DFT results

We ran DFT (PBEsol) on a two-dimensional crystal of CaZnAsCl and found that its VBM depth below vacuum is 4.88 eV.

We ran HISS on the (001) facet of Sn3Se4 [C2/m] (12.4 Å slab) and found that its VBM depth below vacuum is 5.38 eV.

When the (10-10) facet of RbFeMo2O8 [P-3] (14.8 Å slab) is calculated with HSE06 hybrid DFT (remark: not the ground state), the VBM depth below vacuum is 6.44 eV.

When a slab model of the (100) surface of BaCuSF (film thickness ~8 Å) is calculated with DFT (PBEsol), the VBM depth below vacuum is 3.60 eV.

We ran DFT (PBEsol) on the (010) facet of PbSnS2 [Pmmn] (5.8 Å slab) and found that its VBM depth below vacuum is 4.30 eV.

We ran r²SCAN+SOC on the (100) surface of Cs2MgBr4 [I4/mmm] (5.4 Å film) and found that its VBM depth below vacuum is 5.81 eV.

We ran HSE06@PBE on the (010) surface of KCNS [Pbcm] (9.9 Å film) and found that its VBM depth below vacuum is 6.66 eV.

When the (001) facet of AmI2 [P2_1/c] (11.4 Å slab) is calculated with HSE06 hybrid DFT, the VBM depth below vacuum is 4.58 eV.